At the r2SCAN level, TiN [Fm-3m] (tensile loading in the [111] direction, uniaxial stress state) (remark: past the first instability in r2SCAN) shows a bond distance r_Ti–N (bond with the largest elongation, ε_tensile = 17.5%) of 2.207 angstrom, a bond distance r_Ti–N (bond with the largest elongation, ε_tensile = 20%) of 2.224 angstrom, a bond distance r_Ti–N (bond with the largest elongation, ε_tensile = 22.5%) of 2.242 angstrom, a bond distance r_Ti–N (bond with the largest elongation, ε_tensile = 25%) of 2.261 angstrom, a bond distance r_Ti–N (bond with the largest elongation, ε_tensile = 27.5%) of 2.280 angstrom and a bond distance r_Ti–N (bond with the largest elongation, ε_tensile = 30%) of 2.300 angstrom.